DFT results

According to PET-OMAD-S (machine-learned potential), GePdPtSi (Pmc21, orthorhombic) has a bulk modulus B of 158 GPa.

According to MACE-MPA-0 (machine-learned potential), Cd5S2Se2Te (I-4m2, tetragonal) has a ΔH_f of -0.60 eV atom⁻¹.

According to PET-MAD-S 1.6 (machine-learned potential), Al5As3InP2Sb (P1, triclinic) has an average volume per atom of 24.0 Å³ per atom.

According to MACE-MPA-0+D3(BJ) (machine-learned potential), an oxygen substitutional on nitrogen (O_N) (site 1 of 2) in β-N4Si3 (1/16 substitution) has a ΔE_sub of -1.86 eV.

At the DFT-r2SCAN level, the (100) surface of tetragonal LaOCl (P4/nmm) (4.1 Å film) shows a theoretical minimum direct band gap of 5.236 eV.

According to DFT-PBE, AgAs2CuMg2 (P-4m2, tetragonal) has a cell length a of 4.061 angstrom and a unit-cell edge length c of 6.630 angstrom.

At the DFT-PBEsol level, GeO8SiSn2 (Imm2, orthorhombic) shows a polycrystalline transverse sound velocity of 3.984 km/s and a θ_D from the mean sound velocity of 606.2 K.

At the DFT-r2SCAN level, a (101)-oriented Si2Sn surface (I41/amd, tetragonal) (4.0-Å-thick slab passivated with hydrogen) shows an electron affinity of 3.43 eV.

At the DFT (LDA) level, orthorhombic GePt shows a D(E) averaged from about 0.2 eV below to about 0.2 eV above E_F of 0.258 states/eV per atom.

At the DFT-PBEsol level, a (110)-oriented BaHg surface (Pm-3m, cubic) (thickness t = 14.4 Å) shows a surface energy of 0.50 J/m².

At the B3LYP level, ZnCd3Te4 (P-43m) shows a theoretical bandgap energy of 1.82 eV.

According to DFT-r2SCAN, a (11-20)-oriented As5Ga2In3 surface (Cm, monoclinic) (thickness t = 6.3 Å) has a surface energy of 0.62 J/m².

According to DFT-r2SCAN, a tungsten substitutional on molybdenum (W_Mo) in C15 Mo2Zr (Fd-3m, cubic) (1/16 substitution) (remark: doubtful: it includes the strain energy of another functional's geometry) has a ΔE_sub of 0.01 eV.

At the rev-vdW-DF2 level, a (110)-oriented C2NbTa surface (P4/mmm, tetragonal) (thickness t = 4.4 Å) shows a work function Φ of 3.75 eV.

At the DFT-PBE level, the (100) surface of NbGa3 (I4/mmm) (5.7 Å film) shows a work function Φ of 4.38 eV.

According to PBE0@PBE, the (001) surface of AlTaO4 (C2/m) (6.2 Å film) has an electron affinity of 1.54 eV.